PBE0+D4 gives C substituting for N (C_N) in a sheet of boron nitride (1 out of 16) an E_vac − E_VBM of 6.68 eV.
DFT (PBEsol) predicts that the (101) surface of tetragonal TlInSe2 (I4/mcm) (10.4 Å film) has a specific surface energy of 0.46 J m-2.
DFT (r2SCAN) predicts that a neutral Rh-site vacancy (V_Rh) in RhAl2 (P4/mmm, tetragonal) (Al-rich limit, 24-atom supercell) has an energy of formation of 0.83 eV.
r²SCAN+SOC gives CuZrHf(100) surface (I4mm, tetragonal) (slab thickness = 6.3 Å) (remark: doubtful: it includes the strain energy of another functional's geometry) a specific surface energy of 2.13 J m-2.
rev-vdW-DF2 predicts that a neutral S vacancy (site 2 of 3) in a sheet of Sn3SiS8 (24-atom cell, from the pure elements) (remark: doubtful: it includes the strain energy of another functional's geometry) has an energy of formation of 1.32 eV.
DFT (PBEsol) gives W substituting for Zr (W_Zr) (site 2 of 2) in Ta2Zr3C5 (C2/m, monoclinic) (1 out of 9) (remark: doubtful: it includes the strain energy of another functional's geometry) a substitution energy E_sub of 2.37 eV.
hybrid DFT (HSE06) gives monoclinic calcium acetylide-II a calculated bandgap of 3.27 eV.
DFT (PBEsol) predicts that wurtzite cadmium selenide(10-10) surface (P63mc, hexagonal) (slab thickness = 3.7 Å) has a specific surface energy of 0.27 J m-2.